DFT-PBEsol predicts that Na2PdO3 in C2/m has a formation energy of -1.14 eV per atom.
PET-OMat-S (machine-learned potential) gives Zn3In in R-3m a formation energy of 0.08 eV per atom.
DFT (r2SCAN) predicts that ScAlNb2O8 in P2 has a formation energy of -3.25 eV per atom.
DFT-PBEsol predicts that La3O4At in P4/mmm has a formation energy of -3.22 eV per atom.
MACE-MPA-0 (machine-learned potential) predicts that MgPt2Ni in Cmmm has a formation energy of -0.47 eV per atom.
hybrid DFT (HSE06) gives TiCd2Sn intermetallic in P4/mmm a formation energy of -0.06 eV per atom.
DFT (LDA) predicts that the sodium lithium niobium oxide NaLiNb2O4 in P-3m1 (1:1 superlattice) (remark: doubtful: it includes the strain energy of another functional's geometry) has a formation energy of -2.68 eV per atom.
DFT (r2SCAN) gives the hafnium niobium iridium oxide Hf2NbIrO8 in Cmm2 a formation energy of -2.82 eV per atom.